First-principles data

alpha-quartz germanium oxide (P3221), (0001) face, t_film = 5.7 Å by DFT (PBEsol) => mean NN distance 1.699 angstrom, film thickness (nucleus to nucleus) 4.831 angstrom, minimum atomic pair distance r_min 1.630 angstrom
WMo, (001) film, about 10 Å thick ({211} on the underlying cubic axes) by DFT (r2SCAN) => electronic density of states near the Fermi level (within about 0.2 eV) 0.624 states/eV per atom
delafossite copper indium oxide, (10-10) face, t_film = 5.8 Å by DFT (PBE) => mean NN distance 1.879 angstrom, film thickness (nucleus to nucleus) 5.610 angstrom, minimum atomic pair distance r_min 1.745 angstrom
Ba2Mn2OSe2F2 (I4/mmm), (100) face, t_film = 4.2 Å by DFT (PBEsol) => net magnetization 1.11 μB per atom
magnesium germanium arsenide (I-42d), (110) face, t_film = 10.6 Å by PBE+D3 => calculated electronic band gap 0.91 eV
CoNiSe4 (P2/m), (110) face, t_film = 5.8 Å by DFT (PBEsol) => mean NN distance 2.333 angstrom, film thickness (nucleus to nucleus) 4.051 angstrom, minimum atomic pair distance r_min 2.291 angstrom
SnSi2Ge3 (Pmn21), (100) face, H-terminated 4.0 Å slab by hybrid DFT (HSE06) => IP 5.41 eV
In4GaP2Sb3 (Cm) by PW91 => calculated electronic band gap 0.00 eV
Al3PSb2 (Cm), As_P, 1 out of 5 by revPBE+D3(BJ) => energy of substitution 0.29 eV
LiAuSn2 (P-3m1), Cd substituting for Li, 1 in 9 by DFT-LDA => electronic density of states near the Fermi level (within about 0.4 eV) 0.343 states/eV per atom
MnFe3 (Cmmm), (010) face, t_film = 7.9 Å by DFT (PBEsol) (remark: doubtful) => electronic density of states near the Fermi level (within about 0.2 eV) 1.099 states/eV per atom, spin polarization around the Fermi energy -2.20 %, maximum site-projected spin moment 2.501 μB
TaWMo2 (Fm-3m), Fe_Mo, 1 out of 16 by LAK => electronic density of states near the Fermi level (within about 0.4 eV) 0.445 states/eV per atom